First-principles data

Crystal	Space group	Case	Functional	Result
AgBTeSe	I2_12_12_1	-	HSE06	calculated band gap 1.88 eV
Cd7S4TeSe2	Cm	-	SOGGA	E_form -0.51 eV atom⁻¹
MgLaCu2	Fm-3m	+2.4% biaxial strain in the (111) plane	r2SCAN+SOC	atomic volume 20.7 Å^3/atom
YScCTe	P-3m1	-	HSE06	atomic volume 20.1 Å^3/atom